First-principles data

[PBE+D3(BJ)] SnZnSe2 (R3m), ultrathin sheet, 4 monolayers (remark: doubtful): vacuum work function = 6.1 eV
[DFT-LDA] CrAlB3 (Cm), (010)-oriented surface, d_slab = 4.4 Å (remark: doubtful): vacuum work function = 4.3 eV
[PBE+D4] diindium tritelluride (R-3m), ultrathin sheet, 2 monolayers: vacuum work function = 5.2 eV
[DFT (PBE)] FeCo (Cmmm), (010)-oriented surface, d_slab = 16.2 Å: vacuum work function = 4.9 eV